Computed values

crystal; symmetry; system; theory; remark; result
C4NbTa2Ti; #10; biaxially strained by -0.75% in the (001) plane; PBEsol; -; "average DOS within approximately ±0.2 eV of the Fermi level 0.332 states/eV per atom; strain-induced change in total energy 2.404 meV/atom; direction-averaged in-plane stress σip (positive for tension) -4.774 GPa"
AlGaN3Y; #8; -; GW (G0W0@PBE); -; calculated direct gap Eg,dir 3.563 eV
Sb4Se3Te3; -; sheet, ε_biax = -3% in plane; rSCAN; -; calculated VBM–CBM gap 0.46 eV
Al2AsP; #160; +3.6% shear deformation between [0001] and [1-100]; BLYP; -; calculated direct gap Eg,dir 1.898 eV
AlGaSb2; #115; -; AM05; -; "shear modulus (VRH average) 31.49 GPa; Young's modulus (Voigt–Reuss–Hill average) 78.67 GPa; elastic modulus C11 99.48 GPa; elastic modulus C12 19.85 GPa; elastic modulus C13 37.43 GPa"
Zn4SnSiO8; F-43m; -; SevenNet-0+D3(BJ) (machine-learned potential); -; "longitudinal wave speed cL in a polycrystal 6.188 km s⁻¹; polycrystalline transverse sound velocity 2.704 km s⁻¹; Debye temperature from elastic constants 410.4 K"
CdGa2GeO8Zn2; #8; -; WC; -; CBM effective mass 0.15 mₑ
MoSSe; -; sheet; LDA; doubtful; ionisation energy 5.72 eV
CdP2Sr2; #72; -; PET-OMat-S (machine-learned potential); -; K0 46 GPa
In3GaSe4; P3m1; -2% biaxial strain in the (0001) plane; PBE+D3(BJ); -; (0001) out-of-plane strain 1.181 %
Ge2Pd5; #166; -; PBEsol; -; average DOS within approximately ±0.2 eV of the Fermi level 0.312 states/eV per atom
Ge4SiSn3; #215; biaxially strained by -1.2% in the (001) plane; optB88-vdW; -; average DOS within approximately ±0.2 eV of the Fermi level 0.015 states/eV per atom